the gas-phase ligand metathesis Nb(N(CH3)2)5 + SiH2Cl2 ⟶ Nb(N(CH3)2)4Cl + SiH2ClN(CH3)2 was studied in ωB97M-V//ωB97X-D3(BJ) (remark: not checked against measurements), where its reaction enthalpy ΔHr (298 K) equals -78.6 kJ mol⁻¹, its ΔGr at 1 bar and 100 °C equals -95.0 kJ mol⁻¹, its ΔGr at 1 bar and 200 °C equals -98.0 kJ mol⁻¹, its ΔGr at 1 bar and 300 °C equals -100.8 kJ mol⁻¹ and its ΔGr at 1 bar and 400 °C equals -103.2 kJ mol⁻¹. splitting of Ru(CO)2* into Ru(CO)* + CO* on the mixed aluminum/ruthenium-terminated RuAl(110) surface was studied in rev-vdW-DF2, where its stretched Ru-C bond length in the TS geometry (bond breaking) equals 3.16 angstrom, its magnitude of the imaginary vibrational wavenumber at the saddle point, slab kept rigid equals 69 cm-1, its net QTAIM charge on the adsorbate in the transition state equals -1.57 e and its zero-point energy correction to the forward activation energy equals 0.00 eV.